Simulation summary

AlH$_{3}$(N(CH$_{3}$)$_{3}$)* → AlH$_{2}$(N(CH$_{3}$)$_{3}$)* + H* on Mo(110) precovered with 8.0 Cl per nm², in-plane cell area 1.12 nm² | harmonic transition-state theory on r2SCAN+rVV10//rev-vdW-DF2 (remark: the same calculation in rev-vdW-DF2 missed its lab check on clean surfaces' barriers; the barrier may be too high, as the path starts above the reactants' lowest state; the saddle has no imaginary mode on a rigid slab; the layer rearranges into a higher form than its reference, and a lower one may exist; may be too fast, as any rise to the separated fragments isn't counted) | log10 of the probability of reaction per impinging gas molecule at 300 °C, provided the layer does not block it 0.0
chd* → cyclo[CH$_{2}$CHCHCHCHCH]* + H* on the (111) facet of Ir precovered with 6.8 Cl per square nanometre, 1.03 nm² cell, chd: 1,3-cyclohexadiene | harmonic transition-state theory on rev-vdW-DF2 (remark: this method missed its lab check on clean surfaces' barriers; the barrier may be too high, as the path starts above the reactants' lowest state; the layer rearranges into a higher form than its reference, and a lower one may exist; any barrier to entering the layer is left out; may be too fast, as any rise to the separated fragments isn't counted) | log10 of the probability of reaction per impinging gas molecule at 300 °C, provided the layer does not block it -0.2
CH$_{3}$CH$_{2}$OH* → CH$_{3}$CHOH* + H* on Rh(111) at an hfac precoverage of 1.3 nm⁻², 1.57 nm² cell, hfac: hexafluoroacetylacetonate | harmonic transition-state theory on r2SCAN+rVV10//rev-vdW-DF2 (remark: the same calculation in rev-vdW-DF2 missed its lab check on clean surfaces' barriers; any barrier to entering the layer is left out; the slab's lower magnetic state isn't used) | log10 of the probability of reaction per impinging gas molecule at 300 °C, provided the layer does not block it 0.0
splitting of surface-bound H$_{2}$O into adsorbed OH and one hydrogen adatom on the silicon-terminated (112) face of tetragonal WSi$_{2}$ precovered with 14.5 oxygen atoms per square nanometer, in-plane cell area 1.24 nm² | harmonic transition-state theory on rev-vdW-DF2 (remark: this method missed its lab check on clean surfaces' barriers; the layer has a lower arrangement that the search missed; the surface itself rearranges; the layer rearranges into a higher form than its reference, and a lower one may exist; may include a further rebuilding of the surface; any barrier to entering the layer is left out; only an estimate, as no saddle converged) | log10 of the probability of reaction per impinging gas molecule at 300 °C, provided the layer does not block it -3.9
the reaction O3* → O2* + O* on Ru(10-15) precovered with 8.9 O per nm², 1.35 nm² cell | harmonic transition-state theory on rev-vdW-DF2 (remark: this method missed its lab check on clean surfaces' barriers; the layer rearranges into a higher form than its reference, and a lower one may exist; the search may have missed a lower arrangement of the layer; the barrier may be far too high, as the top wasn't joined to the reactant; any barrier to entering the layer is left out; no saddle, as the path falls straight to the products) | log10 of the probability of reaction per impinging gas molecule at 300 °C, provided the layer does not block it 0.0
SiH$_{3}$N(CH$_{3}$)$_{2}$* → SiH$_{2}$N(CH$_{3}$)$_{2}$* + H* on the Si-terminated NiSi$_{2}$(111) surface with 7.8 CO/nm² preadsorbed, in-plane cell area 1.15 nm² | harmonic transition-state theory on rev-vdW-DF2 (remark: this method missed its lab check on clean surfaces' barriers; the layer has a lower arrangement that the search missed; the layer is metastable; any barrier to entering the layer is left out; may be too fast, as any rise to the separated fragments isn't counted) | log10 of the probability of reaction per impinging gas molecule at 300 °C, provided the layer does not block it -6.4
reaction Ru(Me-amd)2(CO)2* → Ru(CH3NC(CH3)NCH2)(Me-amd)(CO)2* + H* on Al-terminated RuAl(100), Me-amd: N,N'-dimethylacetamidinate | harmonic transition-state theory on rev-vdW-DF2 (remark: this method missed its lab check on barriers) | log10 of the reaction probability per gas-surface collision at 300 °C -2.7
reaction Co(Me-amd)2* → Co(Me-amd)* + Me-amd* on Si-terminated CoSi2(111) precovered with 8.1 Cl per nm², 1.49 nm² cell, Me-amd: N,N'-dimethylacetamidinate | harmonic transition-state theory on RPBE//rev-vdW-DF2 (remark: the surface itself rearranges; the layer rearranges into a higher form than its reference, and a lower one may exist; only an estimate, as no saddle converged; may be too fast, as any rise to the separated fragments isn't counted) | log10 of the probability of reaction per impinging gas molecule at 300 °C, provided the layer does not block it -46.7
reaction Ti(N(CH3)2)2Cl2* → Ti(CH3NCH2)(N(CH3)2)Cl2* + H* on Al-terminated γ-TiAl(110) precovered with 3.7 CH3CH(CH2)CH3 per nm², in-plane cell area 1.37 nm² | harmonic transition-state theory on optB88-vdW//rev-vdW-DF2 (remark: the same calculation in rev-vdW-DF2 missed its lab check on clean surfaces' barriers; the barrier may be too high, as the path starts above the reactants' lowest state; the surface itself rearranges; the layer rearranges into a higher form than its reference, and a lower one may exist; may include a further rebuilding of the surface; may be too fast, as any rise to the separated fragments isn't counted) | log10 of the probability of reaction per impinging gas molecule at 300 °C, provided the layer does not block it -15.0
Ta(CH$_{3}$)$_{3}$Cl$_{2}$(a) → Ta(CH$_{2}$)(CH$_{3}$)$_{2}$Cl$_{2}$(a) + H(a) on Si-terminated TaSi$_{2}$(10-12) predosed to a coverage of 7.9 Cl atoms/nm², in-plane cell area 1.53 nm² | harmonic transition-state theory on rev-vdW-DF2 (remark: this method missed its lab check on clean surfaces' barriers; the surface itself rearranges; counts from the reactant's rearranged layer; the top may be too high, as its layer is in a higher form than the reactant's; may include a further rebuilding of the surface; may be too fast, as any rise to the separated fragments isn't counted) | log10 of the probability of reaction per impinging gas molecule at 300 °C, provided the layer does not block it -21.5
reaction SiH$_{3}$N(C(CH$_{3}$)(NCH(CH$_{3}$)$_{2}$))(CH(CH$_{3}$)$_{2}$)* → iPr-amd* + SiH$_{3}$* on Ni/Si-terminated NiSi(010) (axes b < a < c), iPr-amd: N,N'-diisopropylacetamidinate | harmonic transition-state theory on rev-vdW-DF2 (remark: this method missed its lab check on barriers; the surface itself rearranges; the barrier may be too low, as DFT didn't follow the whole path) | log10 of the reaction probability per gas-surface collision at 300 °C 0.0
reaction Co(iPr-amd)2* → Co(CH3CH(CH3)NC(CH3)NC(CH3)CH3)(iPr-amd)* + H* on Co/Si-terminated CoSi(100) precovered with 10.2 H per nm², 1.56 nm² cell, iPr-amd: N,N'-diisopropylacetamidinate | harmonic transition-state theory on rev-vdW-DF2 (remark: this method missed its lab check on clean surfaces' barriers; the barrier may be far too high, as the path may not begin at the reactant's lowest pose; may be too fast, as any rise to the separated fragments isn't counted) | log10 of the probability of reaction per impinging gas molecule at 300 °C, provided the layer does not block it 0.0
Si$_{2}$Cl$_{6}$* dissociation to SiCl$_{2}$SiCl$_{3}$* + Cl* over Cl-precovered (6.5 nm⁻²), Si-terminated tetragonal MoSi$_{2}$(112), in-plane cell area 1.24 nm² | harmonic transition-state theory on rev-vdW-DF2 (remark: this method missed its lab check on clean surfaces' barriers; the saddle has no imaginary mode on a rigid slab; the surface itself rearranges; the layer rearranges into a higher form than its reference, and a lower one may exist; may include a further rebuilding of the surface; the barrier may be too low, as DFT didn't follow the whole path; may be too fast, as any rise to the separated fragments isn't counted) | log10 of the probability of reaction per impinging gas molecule at 300 °C, provided the layer does not block it -15.7
reaction NiCp(NO)* → Ni(cyclo[CCHCHCHCH])(NO)* + H* on Al/Ni-terminated NiAl(110) precovered with 22.4 Ni per nm², in-plane cell area 0.94 nm² | harmonic transition-state theory on optB88-vdW//rev-vdW-DF2 (remark: the same calculation in rev-vdW-DF2 missed its lab check on clean surfaces' barriers; the surface itself rearranges; the layer rearranges into a higher form than its reference, and a lower one may exist; may be too fast, as any rise to the separated fragments isn't counted) | log10 of the reaction probability per gas-surface collision at 300 °C 0.0
the reaction IrCl(CO)3* → IrCl(CO)2* + CO* on Al/Ir-terminated IrAl(110) precovered with 3.9 C2H5 per nm², 1.02 nm² cell | harmonic transition-state theory on RPBE//rev-vdW-DF2 (remark: any barrier to entering the layer is left out; may be too fast, as any rise to the separated fragments isn't counted) | log10 of the probability of reaction per impinging gas molecule at 300 °C, provided the layer does not block it -8.1
the reaction Cu(acac)2* → Cu(acac)* + acac* on Al-terminated θ-CuAl2(001) precovered with 5.5 C2H5 per nm², 1.83 nm² cell, acac: acetylacetonate | harmonic transition-state theory on RPBE//rev-vdW-DF2 (remark: the surface itself rearranges; the layer rearranges into a higher form than its reference, and a lower one may exist; any barrier to entering the layer is left out; may be too fast, as any rise to the separated fragments isn't counted) | log10 of the probability of reaction per impinging gas molecule at 300 °C, provided the layer does not block it -44.1